DFT results

We ran DFT (r2SCAN) on LaZrBi (P4/nmm) and found that its electronic density of states near the Fermi level (within about 0.2 eV) is 0.929 states/eV per atom, its Voigt–Reuss–Hill shear modulus is 31.99 GPa, its modulus of elasticity (Hill average) is 83.43 GPa, its elastic tensor component C$_{11}$ is 99.27 GPa, its elastic tensor component C$_{12}$ is 66.08 GPa and its elastic tensor component C$_{13}$ is 46.10 GPa.
When Sr$_2$ScBiO$_6$ (R$\bar{3}$) is calculated with r2SCAN+D3(BJ)-ATM, the lowest optical phonon frequency at Γ (imaginary shown as negative) is -34.37 1/cm, the mean electronic dielectric constant ε$_∞$ is 4.376, the zero-frequency electronic refractive index (directional average) is 2.092 and the birefringence (n$_e$ − n$_o$) is -0.025.
In experiments on Cd0.4Zn0.6O (alloy, wurtzite, P63mc), the optical gap is 2.95 eV (direct, electrodeposited polycrystalline film, optical transmission). When Cd2Zn3O5 (Cm) (+2.4% uniaxial strain along [100], other dimensions held) is calculated with DFT (r2SCAN), the calculated band gap is 0.48 eV.
When CdSiF$_6$ (R$\bar{3}$) (lattice fixed to that of HgSiF$_6$) is calculated with HSE03, the calculated band gap is 7.13 eV.